When Ag2ZnSiTe4 (space group I-42m) (temperature: 300, mass of: Ag, mass: 63.5) is calculated with Boltzmann equation in r2SCAN+rVV10, with Ag's mass set to 63.5, the κl,avg (300 K, BTE, r2SCAN, mass of one element modified) is 1.41 W/mK, the lattice thermal conductivity along the most conductive direction at 300 K (BTE, r2SCAN, atomic mass of one element changed) is 1.58 W/mK, the minimum over directions of the lattice thermal conductivity κl at 300 K from r2SCAN Boltzmann transport with mass substitution on one element is 1.08 W/mK, the ratio of κph along the most conductive direction to that along the least conductive at 300 K with one element assigned a different mass (Boltzmann transport, r²SCAN meta-GGA) is 1.46, the r2SCAN BTE isotope-pure κph at T = 300 K, averaged over directions, with one element assigned a different mass is 1.43 W/mK and the average phonon linewidth-to-frequency ratio at 300 K from the r2SCAN Boltzmann transport equation with the mass of one element modified is 3.87 %.